First-principles data

α-cristobalite SiO2(101) with 4.9 F per nm², ligand transfer F* + Hacac → acac* + HF, which hands acac to a top Si atom (originally bonded to 3 O and 1 F), 1.63 nm² cell | rev-vdW-DF2//r2SCAN+rVV10 (remark: not checked against measurements) | adsorption energy before reaction (negative if bound) -0.45 eV | reaction energy (from the separated reactants to the adsorbed products, before desorption) 0.41 eV | reaction energy (from the separated reactants to the separated products, in the surface's lowest form found) 0.48 eV